Formula  Space group  Case  Method  Result
tetragonal ZrCuGa5  #123  -  DFT-HSE06  density of states within about 0.2 eV of the Fermi energy 0.316 states/eV per atom
MnP-type NiGe  -  -  r2SCAN+SOC  density of states within about 0.2 eV of the Fermi energy 0.298 states/eV per atom
rhombohedral Au2In2CuSb  #160  -  DFT-PBEsol  density of states within about 0.2 eV of the Fermi energy 0.361 states/eV per atom
Zr2Co  I4/mmm  on the lattice of Ti2Co  WC  density of states within about 0.2 eV of the Fermi energy 0.896 states/eV per atom; Fermi velocity averaged over the Fermi surface 3.593 10⁵ m/s